| Formula | Space group | System | expt. | Functional | Result |
|---|---|---|---|---|---|
| AgAl | #166 | (11$\bar{2}$0)-oriented surface, 7.4 Å thick film | - | DFT-LDA | electronic DOS in a window of about ±0.2 eV centered on the Fermi energy 0.309 states/eV per atom |
| Zn$_{5}$S$_{3}$Se$_{2}$ | #160 | (11$\bar{2}$0)-oriented surface, 5.8 Å thick film | - | GGA-PBEsol | calculated smallest valence-to-conduction band gap at the same k-point 2.458 eV |
| wurtzite GaP | #186 | - | GaP (cubic, F-43m): formation enthalpy = -0.529 eV/atom | GGA-PBE | formation energy from the elements -0.41 eV per atom |
| rock-salt GaN | - | - | GaN (wurtzite, P63mc): band gap = 3.44 eV (300 K) | DFT-LDA | calculated E$_{g}$ 0.56 eV |